Computed values

crystal, symmetry, system, functional, remark, net magnetic moment μ [Bohr magnetons per atom]
Fe2PtNi, "R-3m, No. 166", -, DFT (PBEsol), -, 1.58
HfCrFeAl, "F-43m, No. 216", -, PBEsol+SOC, -, 0.75
TiMnFeCo(110) slab, "F-43m, No. 216", 6.1-Å-thick slab, vdW-DF-C09, doubtful, 1.35
cobalt tellurite(001) slab, "Pnma, No. 62", 7.9-Å-thick slab, HSE06 hybrid DFT, not the ground state, 0.60
Rh3NiGa2, P4/mmm, "(110) surface, 8.4 Å film", r2SCAN meta-GGA, -, 0.32
ErFe2B2, "I4/mmm, No. 139", -, TM, -, 0.87
FeCo5(10-10) slab, "P-62m, No. 189", 14.8-Å-thick slab, DFT-LDA, -, 1.73
Cr3PtAu4, "Cmmm, No. 65", -, r2SCAN meta-GGA, not the ground state, 1.60
SbVS4, "C2/m, No. 12", "atomically thin sheet, 2-layer slab", r2SCAN+rVV10, -, 0.30
PdNi4, -, "film, in (110) orientation,, film thickness ~9 Å, {100}-oriented with respect to the parent cubic axes", DFT (PBEsol), -, 0.63
inverse Heusler Fe2CoAl(110) slab, -, 8.0-Å-thick slab, DFT (PBEsol), -, 1.38
Fe3Co4(001) slab, "I4/mmm, No. 139", 9.8-Å-thick slab, DFT (PBEsol), -, 2.12
vanadyl molybdate, "P4/n, No. 85", -, BEEF-vdW, doubtful, 0.14
YFeIrSi2(100) slab, "I-4m2, No. 119", 4.0-Å-thick slab, DFT (PBEsol), -, 0.43
ZrCoPt2, "I4/mmm, No. 139", -, DFT-LDA, -, 0.33
Mn2AlGaGe2, "Imma, No. 74", -, r2SCAN meta-GGA, -, 0.80